compound, system, method, remark, result
amorphous Sc2O3, interstitial C, HSE06 hybrid DFT, this method missed its lab check; a learned potential made the glass, "1σ site-to-site variation in the vertical trap level above EV, charge state change +3 to +4 0.34 eV; 1σ site-to-site variation in the vertical trap level above EV, charge state change +3 to +2 0.29 eV; 1σ site-to-site variation in the vertical trap level above EV, charge state change +2 to +1 0.12 eV; 1σ site-to-site variation in the vertical trap level above EV, charge state change +1 to +2 0.59 eV; 1σ site-to-site variation in the vertical trap level above EV, charge state change +1 to 0 0.29 eV; 1σ site-to-site variation in the vertical trap level above EV, charge state change 0 to +1 0.34 eV"
"amorphous Si0.586C0.241N0.172:H (13 at.% H, 2.253 g/cm3)", -, r2SCAN+rVV10, a learned potential made the glass; this method failed its lab check; its conductivities tend to be low, Allen–Feldman thermal conductivity κAF at T = 600 K 0.907 W/(m K)
"amorphous SiCaON (34.3 at.% Si, 3 at.% Ca, 45.2 at.% O and 17.6 at.% N)", -, r2SCAN meta-GGA, a learned potential made the glass, zero-frequency dielectric constant 5.508
amorphous Zr71Ta29 oxide, -, r2SCAN+rVV10, a learned potential made the glass, material density 6.240 g/cc; E-modulus 117.323 GPa; mean cation coordination number 6.281; average bond length 2.091 Å; E_form -3.445 eV atom⁻¹